Simulation summary

optB88-vdW//rev-vdW-DF2 run on the reaction CHNH2* → NH2* + CH* on Ru(0001) (remark: not checked against measurements) finished: ΔE_r (each adsorbed species calculated separately) = -0.75 eV
optB88-vdW//rev-vdW-DF2 run on the reaction BHF2* → BHF* + F* on Mo(321) (remark: not checked against measurements) finished: ΔE_r (each adsorbed species calculated separately) = -0.90 eV
RPBE//rev-vdW-DF2 run on the reaction Rh(hfac)* + H* → Rh* + Hhfac* on Rh(211), Hhfac: hexafluoroacetylacetone (enol), hfac: hexafluoroacetylacetonate (remark: this method puts whole depositions too far uphill) finished: ΔE_r (each adsorbed species calculated separately) = 0.21 eV
rev-vdW-DF2//r2SCAN+rVV10 run on bare W(110) slab, reaction [C3H7O]* + HfCl4 → Cl* + [C3H7O]HfCl3 at a full inhibitor layer of isopropanol (bound by iPrOH → C3H7O* + ½ H2; 4.0 per nm²), in-plane cell area 1.48 nm² (remark: not checked against measurements) finished: ΔE, separated reactants → adsorbed products = -0.90 eV
rev-vdW-DF2//r2SCAN+rVV10 run on amorphous SiO2 surface with an OH density of 4.1 nm⁻², reaction O-H* + butanal → O-(butanal·H)*, in-plane cell area 1.45 nm² (remark: not checked against measurements; one patch of a glass that a learned potential made; the slab has a lower form) finished: ΔE, separated reactants → adsorbed products = -0.68 eV